{"compound": "RP Ba3Ti2O7", "system": "(001)-oriented film under -2% biaxial strain, space group I4/mmm, axes of the ideal Ruddlesden-Popper cell with a ≤ b", "method": "LDA", "remark": "the same calculation in r2SCAN+rVV10 missed its lab check; r2SCAN+rVV10 missed a lab check of how strain shifts anatase's soft mode", "soft-mode share of the ionic permittivity along a": 0.97, "soft-mode share of the ionic permittivity along b": 0.97}